Simulation summary

r2SCAN+rVV10 predicts that a surface Cu atom (bonded to H and 9 Cu; level with the adsorbate-free surface's top heavy atom; one of 2 alike) beside the adsorbed product of the step NH2* → NH* + H* (earlier: NH2 is adsorbed alone) on clean Cu(111) surface (coverage 1.14 × 10¹⁴ cm⁻²) (remark: the product may have lower forms) has a copper–hydrogen bond length of 1.72 Å, a minimum bond distance r_min(Cu–Cu) of 2.47 Å and a Cu-Cu bond length (max) of 2.55 Å.